Calculations on an In atom (with a share of the trapped electrons; neighbours O at 2.08, 2.09 and 2.18 Å; nearest metal Ga at 2.60 Å; 2.91 Å from the defect) at interstitial H (charge -1; as a hydroxyl; nearest metals Zn at 2.3 Å, In at 2.6 Å, Zn at 2.9 Å, In at 2.9 Å and Ga at 2.9 Å) in amorphous InGaZnO4 of low density (5.53 g/cm³) with LAK on r2SCAN geometries (remark: such values missed their lab check, which had only other elements; a learned potential made the glass; metals trap two of the electrons, and in HSE06 such forms are almost never as stable as charge +1) yield a nuclear quadrupole interaction constant C_Q(¹¹⁵In) of -422 MHz and an electric-field-gradient (EFG) asymmetry η of 0.34.